First-principles data

Q: What does r²SCAN+rVV10 give for Mn1 Se4 Sr1 Y1 in P2_1/m?
A: The shear modulus is 16.1 GPa, the Young's modulus is 43.4 GPa, the Poisson ratio is 0.35, the density is 5.17 g/cm³, the hydrostatic bulk modulus is 47.3 GPa and the universal anisotropy index is 4.8.